First-principles data

According to r²SCAN+rVV10, the band of the skeletal bend at N bonded to two C and Hf (mixed with the symmetric N-C stretch of CH2 bonded to C and N; rock of CH3 bonded to C; the highest in wavenumber of 3 such; one mode per cell) at the reacting site after the step Si-H* + Hf(NEt2)4 → Si-Hf(NEt2)3* + HNEt2 on Si(100)-(2×1), with one H on each dimer atom (1.2 nm² cell) (remark: the product may have lower forms) has a share of the named motion in the band of 21 %.

According to rev-vdW-DF2, the band of the rock of CH3 bonded to Si (mixed with the antisymmetric Si-C stretch of CH3 bonded to Si; the 3rd highest in wavenumber of 3 such; 2 modes per cell) at the reacting site before the step O-SiMe3* + HfCl4 → O-HfCl3* + SiMe3Cl (earlier: SiMe3(NMe2) binds at O-H and loses NMe2 as HNMe2) on α-cristobalite SiO2(101) with a single-silanol density of 4.9 nm⁻² (computational cell 1.6 nm² in area) (remark: not checked against measurements; less sure, as it couples to atoms that were held) has an infrared intensity (per cell, field normal to the surface) of 0.4 km/mol.

According to DFT-r2SCAN, Mn on V's site in VN in P-6m2 (rich limits set by the pure elements or spontaneous vacancies, ignoring other compounds) (remark: not checked against measurements) has a solution energy (V-rich, Mn from bulk Mn) of 2.32 eV and a solution energy (N-rich, Mn from bulk Mn) of -0.39 eV.

At the DFT-HSE06 level, interstitial Ti in zinc-blende GaAs in F-43m (charge +1, spin 3/2, about Td symmetry, nucleus: Ga with 4 As at 2.45 to 2.46 Å, 6.21 Å from the atom with the most spin, mean of 12 alike) (remark: the isotropic part lacks core polarization) shows an isotropic ⁶⁹Ga hyperfine coupling a of 2.48 MHz and an axial ⁶⁹Ga hyperfine coupling b (A∥ = a + 2b) of 0.11 MHz.